Within HSE06, a neutral Hf vacancy (14-fold site) in Hf6FeGe2 [P31m] (27-atom cell, from the pure elements) (remark: doubtful: it includes the strain energy of another functional's geometry) is found to have a defect formation energy of 2.42 eV. Neutral Ga on the Zr site (Ga$_\text{Zr}$) in ZrGaSe [P4/nmm] (24-atom host supercell, chemical potentials taken from the elemental phases) was studied in PBEsol, where its defect formation energy equals 3.16 eV. A neutral Se vacancy (next to 3 Ge and 3 Sn) in Sn2GeSeTe2 [P3m1] (48-atom cell, from the pure elements) was studied in LDA (remark: doubtful: it includes the strain energy of another functional's geometry), where its defect formation energy equals 2.73 eV. Within SevenNet-0 (machine-learned potential), neutral La on the Au site (La$_\text{Au}$) in BaLaAuTe$_{3}$ [Cmcm] (36-atom host supercell, chemical potentials taken from the elemental phases) is found to have a defect formation energy of -1.21 eV. Within HSE06, neutral Au on the Pd site (Au$_\text{Pd}$) in Ca$_{2}$Pd$_{3}$Au [R$\bar{3}$m] (24-atom host supercell, chemical potentials taken from the elemental phases) (remark: doubtful: it includes the strain energy of another functional's geometry) is found to have a defect formation energy of 0.15 eV. A neutral Si vacancy (site 3 of 3) in CoSi4 [P3121] (30-atom cell, Si-rich) was studied in PBEsol, where its defect formation energy equals 1.79 eV. Within r2SCAN+SOC, a neutral vacant Ir site (Va$_\text{Ir}$) in Sc$_{4}$IrNiCu$_{2}$ [R$\bar{3}$m] (32-atom host supercell, chemical potentials taken from the elemental phases) (remark: doubtful: it includes the strain energy of another functional's geometry) is found to have a defect formation energy of 2.97 eV. Neutral interstitial H (H$_\text{i}$) in YCuS$_{2}$ [P2$_{1}$/c] (32-atom host supercell, chemical potentials taken from the elemental phases) was studied in LDA (remark: doubtful: it includes the strain energy of another functional's geometry), where its defect formation energy equals 0.81 eV. Within r2SCAN+D3(BJ), a neutral Al-on-In antisite (site 2 of 3) in In3Al5N6P2 [P3m1] (64-atom cell, from the pure elements) is found to have a defect formation energy of -2.85 eV. A neutral vacant Ta site (Va$_\text{Ta}$) in TaOCl$_{2}$Br [C2/m] (30-atom host supercell, chemical potentials taken from the elemental phases) was studied in LDA (remark: doubtful: it includes the strain energy of another functional's geometry), where its defect formation energy equals 10.03 eV. Within r2SCAN+D3(BJ), neutral interstitial Sn (Sn$_\text{i}$) in TiSn$_{2}$TaSe$_{8}$ [C2/m] (24-atom host supercell, chemical potentials taken from the elemental phases) is found to have a defect formation energy of 0.90 eV. A neutral O vacancy (site 4 of 4) in Sr3NbTi2O9 [Cmmm] (30-atom cell, from the pure elements) was studied in r2SCAN, where its defect formation energy equals 6.61 eV. Within PET-OMat-S+D3(BJ) (machine-learned potential), a neutral Ag interstitial in KAgHfF6 [P312] (27-atom cell, from the pure elements) is found to have a defect formation energy of 2.16 eV. Within HSE06, a neutral vacant Hf site (Va$_\text{Hf}$) in ScHfPt$_{4}$In$_{2}$ [P$\bar{6}$m2] (32-atom host supercell, chemical potentials taken from the elemental phases) (remark: doubtful: it includes the strain energy of another functional's geometry) is found to have a defect formation energy of 4.34 eV. Within optB88-vdW, a neutral vacant Nb site (Va$_\text{Nb}$) (site 2 of 5) in Nb$_{14}$VSn [P4/mmm] (32-atom host supercell, chemical potentials taken from the elemental phases) (remark: doubtful: it includes the strain energy of another functional's geometry) is found to have a defect formation energy of 2.12 eV. A neutral vacant C site (Va$_\text{C}$) (site 1 of 2) in GeSiC [Cm] (36-atom host supercell, chemical potentials taken from the elemental phases) was studied in MACE-MPA-0 (machine-learned potential) (remark: doubtful: it relaxed to a cell whose proportions differ from the given one's by over 8%), where its defect formation energy equals 0.22 eV.